Simulation summary

[PET-OMAD-S (machine-learned potential)] Cd2SeTe3Zn2 in R3m, #160: K0 = 46 GPa
[SevenNet-l3i5 (machine-learned potential)] CMo2NTa2 in I-4m2, #119: K0 = 225 GPa
[PBEsol] Hf5N6Ti in P4/mmm, #123: K0 = 289 GPa
[PET-OMat-S (machine-learned potential)] CoRu2Si6 in Immm, #71: K0 = 167 GPa
[SevenNet-0 (machine-learned potential)] Cd3MgSe2Te2 in P3m1, #156: K0 = 38 GPa
[SevenNet-0 (machine-learned potential)] MgMnMo2N4 in P-3m1, #164: K0 = 252 GPa
[PBEsol] CN3Zr4 in Pm-3m, #221: K0 = 263 GPa
[SevenNet-0 (machine-learned potential)] Ge2HfO8Zr in P2, #3: K0 = 167 GPa
[PBE] Ag2CuSn in Pmmn: K0 = 85 GPa
[SevenNet-0 (machine-learned potential)] Fe3Ni4 in C2/m: K0 = 79 GPa
[SevenNet-l3i5 (machine-learned potential)] HfZrN2 in C2/m: K0 = 268 GPa
[PET-MAD-S 1.6 (machine-learned potential)] aluminium in I4/mmm, #139: K0 = 84 GPa; vs observed: Al (Fm-3m): bulk modulus 75.2 GPa
[SevenNet-0 (machine-learned potential)] C3Hf4N in Pm-3m, #221: K0 = 257 GPa
[MACE-MPA-0 (machine-learned potential)] Cr4Fe3N2Ru in I4/mmm, #139: K0 = 205 GPa
[PBEsol+D3] Ga2SbP in P-4m2: K0 = 68 GPa
[PBEsol] SnTe2Zn in P4/mmm, #123: K0 = 53 GPa